Computed values

formula & space group & case & expt. & functional & remark & result \\
\hline
delafossite PdCoO$_{2}$ & R-3m, #166 & +1.5% uniaxial strain along [0001], other dimensions held & - & r2SCAN & - & uniaxial stress, positive in tension 8.437 GPa \\
LuZr$_{3}$ & P-6m2, #187 & - & - & HSE06 & - & density of states within about 0.2 eV of the Fermi level 0.778 states/eV per atom; mean Fermi velocity 3.130 10⁵ m/s; shear modulus (Hill average) 49.70 GPa; Young's modulus (Hill average) 123.5 GPa; elastic constant C11 153.2 GPa; elastic constant C12 47.83 GPa \\
spinel Ge$_{2}$SiN$_{4}$ & - & +3% biaxial strain in the (111) plane & - & HSE06 & - & computed band gap 2.55 eV \\
Na4H4TeSSe2 & Cm & - & - & HSE12s & - & mean electron mass 0.31 m_e \\
In$_{5}$As$_{4}$Sb & R3m, #160 & - & - & MGGAC & - & mean electron mass 0.05 m_e \\
ZrNi$_{4}$Ag & F-43m, #216 & - & - & PBEsol+DMFT & - & computed band gap 0.00 eV \\
Mg$_{2}$CdHgSe$_{4}$ & I-4, #82 & - & - & HISS+SOC & - & longitudinal speed of sound in a polycrystal 3.858 km/s; transverse speed of sound in a polycrystal 1.858 km/s; elastic Debye temperature 206.6 K \\
WPt & Pmma, #51 & on the lattice of TaPt & - & HISS+SOC & - & computed band gap 0.00 eV \\
cesium tin iodide & I4/mcm, #140 & - & - & PBEsol0 & without LO-TO splitting & top optical phonon 117 cm-1 \\
In$_{5}$As$_{2}$Sb$_{3}$ & R3m, #160 & - & InAs0.4Sb0.6 (alloy, F-43m): optical gap 0.1 eV (298 K, approximate composition of gap minimum; may be raised by Moss-Burstein shift, optical absorption) & rMS-RPBEl & - & computed band gap 0.00 eV \\
Na$_{2}$NiO$_{2}$ & R-3m, #166 & - & - & HSE06 & doubtful: it relaxed to a cell whose proportions differ from the given one's by over 8% & energy of formation -1.11 eV/atom \\
Co$_{5}$Al & Amm2, #38 & - & - & r2SCAN & - & volume 11.1 Å³/atom \\
Zn6SeSTe4 & #23 & biaxially strained by -2.4% in the (010) plane & - & PET-OMat-S+D3(BJ) (machine-learned potential) & - & lowest optical phonon at the zone centre (negative if imaginary) 49.73 cm⁻¹ \\
Ca$_{2}$Rh$_{3}$Ni & R-3m, #166 & +2% uniaxial strain along [1-100], other dimensions held & - & PET-OMat-S (machine-learned potential) & - & energy relative to the unstrained cell 4.066 meV/atom; uniaxial stress, positive in tension 3.691 GPa \\
IrRh$_{5}$Ni$_{3}$ & P31m, #157 & - & - & TASK & - & density of states within about 0.2 eV of the Fermi level 1.324 states/eV per atom; spin polarisation near the Fermi level -13.68 %; largest spin moment on one atom 0.888 μB \\
AlRh$_{2}$NiC & P4/mmm, #123 & - & - & PBEsol & - & volume 11.9 Å³/atom \\
Hf2NiSn3 & R-3m & on the lattice of Hf2NiAl3 & - & r2SCAN & - & mean distance to the nearest neighbour 2.689 Å; mean distance from the Sn site to its 6 nearest neighbours 2.586 Å \\
Cu2Sc2STe3 & C2 & +1.5% biaxial strain in the (100) plane & - & r2SCAN & - & energy relative to the unstrained cell 2.951 meV/atom; mean in-plane stress, positive in tension 1.317 GPa \\
LiAg5Sb2O8 & P-4 & - & - & MACE-MPA-0 (machine-learned potential) & - & energy of formation -0.88 eV/atom \\
PtAlPb & F-43m & - & - & r2SCAN & - & energy of formation -0.43 eV/atom \\
TiTaCN & R-3m, #166 & - & - & HSE06 & - & density of states within about 0.2 eV of the Fermi level 0.273 states/eV per atom \\
ZnMoN$_{2}$ & P6$_{3}$/mmc, #194 & +1.5% biaxial strain in the (10-10) plane & - & HSE06 & - & computed smallest direct gap 2.237 eV; energy relative to the unstrained cell 7.379 meV/atom; mean in-plane stress, positive in tension 7.946 GPa \\
SrPtGe$_{3}$ & I4mm, #107 & +3.6% uniaxial strain along [001], other dimensions held & - & PBEsol & without LO-TO splitting & top optical phonon 212 cm-1 \\
ScGa$_{2}$AlN$_{4}$ & P-4m2, #115 & - & - & HSE06 & - & computed band gap 3.50 eV \\
Ga$_{4}$B$_{2}$As$_{3}$Sb$_{3}$ & P3m1, #156 & - & - & r2SCAN & - & energy of formation 0.10 eV/atom \\
CsBrF$_{2}$ & R-3m, #166 & -0.75% biaxial strain in the (0001) plane & - & RS-DDH & - & computed band gap 6.72 eV \\
FrOsF$_{6}$ & R-3m, #166 & +2% biaxial strain in the (10-10) plane & - & HSE06 & - & computed band gap 3.73 eV \\
Pt3InC & Pm-3m & - & - & r2SCAN & - & energy of formation 0.20 eV/atom \\
InAl$_{3}$Sb$_{4}$ & Pmm2, #25 & +1.6% uniaxial strain along [100], other dimensions held & - & PBEsol & doubtful & static permittivity 14.9 \\
Pt$_{3}$CuAl$_{2}$ & P4/mmm, #123 & - & - & HSEsol+SOC & - & volume 13.7 Å³/atom \\
Be$_{2}$SnSiP$_{4}$ & I-4, #82 & - & - & EV93 & - & hole mass (harmonic mean over directions) 0.292 m_e \\
Cs$_{2}$KRbAg$_{2}$P$_{2}$ & Pm, #6 & - & - & PBEsol & doubtful & static permittivity 12.6 \\